First-principles data

| compound | space group | theory | result |
|---|---|---|---|
| monoclinic CaMg$_{3}$Ir | P2$_{1}$/m | DFT (r2SCAN) | n(Ir 5d) per atom summed over filled states 8.8; band center ε_5d − E$_{F}$ of occupied Ir states -2.03 eV |
| Y12Fe6Ga | Im-3 | r2SCAN + spin-orbit coupling | orbital moment μ$_{L}$ of Y for spins parallel to the a axis -0.003 μ_B; orbital moment μ$_{L}$ of Fe for spins parallel to the a axis 0.040 μ_B |
| monoclinic RbYBe$_{2}$F$_{8}$ | C2/m | DFT (r2SCAN) | computed direct band gap 7.51 eV |
| Hf5Mn4Cu | P4/mmm | DFT (r2SCAN) | magnetic moment per atom 0.0 Bohr magnetons per atom |
| triclinic CeGaSn$_{2}$Cl$_{8}$ | P-1 | r2SCAN+U | magnetic moment per atom 0.1 Bohr magnetons per atom |
| orthorhombic DyRhGe | Pnma | DFT (r2SCAN) | free-carrier plasma frequency 3.10 eV; v$_{F}$,rms 4.15 ×10⁵ m/s; electrical resistivity times electron MFP 22.1 ×10⁻¹⁶ Ω m²; min. plasma freq. 2.68 eV; highest plasma frequency ω$_{p}$ in any direction 3.57 eV; resistivity–mean free path product along the best axis 16.1 ×10⁻¹⁶ Ω m² |
| tetragonal Zr$_{6}$ZnGa | P4/mmm | DFT (r2SCAN) | ρλ along the worst axis 12.9 ×10⁻¹⁶ Ω m² |
| K2MnCr2S6 | C2/m | DFT (r2SCAN) | C$_{11}$ 115 GPa; C$_{12}$ 28.7 GPa; C$_{13}$ 22.1 GPa; C$_{22}$ 116 GPa; C$_{23}$ 22.2 GPa; C$_{33}$ 74.4 GPa |
| monoclinic Ba$_{2}$ZnF$_{7}$ | C2/c | DFT (r2SCAN) | ρλ along the worst axis 174 ×10⁻¹⁶ Ω m²; degree of spin polarization of the current -100 % |
| monoclinic Na$_{2}$TmSbS$_{4}$ | P2/m | DFT (r2SCAN) | effective mass of electrons along the crystallographic b axis 0.22 m_0; effective mass of electrons at an angle of 2° to the crystallographic a axis 0.45 m_0; effective mass of electrons at an angle of 2° to the normal of the ab plane 2.5 m_0 |
| trigonal AgPtIrO$_{6}$ | P-31c | DFT (r2SCAN) | average Bader charge of Ag 1.06 e; average Bader charge of Pt 1.75 e; average Bader charge of Ir 2.18 e; average Bader charge of O -0.83 e |
| trigonal Ga$_{2}$SeS | P-3m1 | r2SCAN+rVV10 | E above hull 11 meV per atom; cohesive energy E$_{c}$ 3.67 eV atom⁻¹; density 4.51 g/cm^3 |